First-principles data

1. α-cristobalite SiO2(101) with 4.9 single silanols per nm², reaction O-ZrI3* + NH3 → O-ZrI2(NH2)* + HI (co-reactant's ligand exchange; following O-H* + ZrI4 → O-ZrI3* + HI; the grafted Zr is bonded to one O and one OH of the surface), 1.63 nm² cell: r2SCAN+rVV10 length of the newly formed Zr–N bond in the product 2.05 Å, length of the newly formed H–O bond in the product 0.98 Å